Calculated properties

r2SCAN meta-GGA run on α-quartz silicon(IV) oxide (space group P3_221, No. 154), silicon-site silver (remark: the spin is unsure) finished: local magnetic moment on the Ag atom in charge state +3, within its PAW sphere = 0.00 Bohr magnetons